{"compound": "single Ag atom on S-deficient freestanding monolayer 1H-WS₂, two neighbouring S atoms removed from the top surface", "method": "RPBE on r2SCAN+rVV10 geometries", "remark": "not checked against measurements", "penetration barrier from above, relative to the landing site [eV]": 6.35, "energy barrier for penetration through the sheet from below, measured from the landing site [eV]": 5.20}
{"compound": "single Ir atom on free-standing graphene with a divacancy co-doped by N and O alternating over its 4 rim sites", "method": "r2SCAN+rVV10", "remark": "not checked against measurements; the atom falls into the opening, which then holds it; leaving the opening costs more", "energy barrier for passing through the monolayer from the landing site [eV]": 0.00}
{"compound": "single Au adatom on a free-standing pristine 1T-PtSe₂ monolayer", "method": "r2SCAN+rVV10", "remark": "not checked against measurements", "energy barrier for passing through the monolayer from the landing site [eV]": 2.34}
{"compound": "Li adatom on a free-standing 1H-MoS₂ monolayer containing a single top-layer S vacancy", "method": "RPBE on r2SCAN+rVV10 geometries", "remark": "not checked against measurements; assumes that the spin changes freely", "penetration barrier from above, relative to the landing site [eV]": 5.06, "energy barrier for penetration through the sheet from below, measured from the landing site [eV]": 4.93}
{"compound": "antimony adatom on freestanding polycrystalline-type graphene with a 21.8° tilt grain boundary of pentagon-heptagon (5-7) dislocations", "method": "r2SCAN+rVV10", "remark": "not checked against measurements; assumes that the spin changes freely", "energy barrier for passing through the monolayer from the landing site [eV]": 8.06}
{"compound": "one Zr adatom on unsupported graphene with a double vacancy whose 4 dangling bonds are each capped by one H", "method": "RPBE on r2SCAN+rVV10 geometries", "remark": "not checked against measurements; leaving the opening costs more", "energy barrier for passing through the monolayer from the landing site [eV]": 1.30}
{"compound": "one platinum atom on an unsupported InSe monolayer with one selenium vacancy on the upper side", "method": "rev-vdW-DF2 on r2SCAN+rVV10 geometries", "remark": "not checked against measurements; a trap on the path costs more to leave; from below, a trap on the path costs more to leave", "penetration barrier from above, relative to the landing site [eV]": 1.94, "energy barrier for penetration through the sheet from below, measured from the landing site [eV]": 0.48}
{"compound": "one Zn atom on free-standing pristine monolayer h-BN", "method": "rev-vdW-DF2 on r2SCAN+rVV10 geometries", "remark": "not checked against measurements", "energy barrier for passing through the monolayer from the landing site [eV]": 7.97}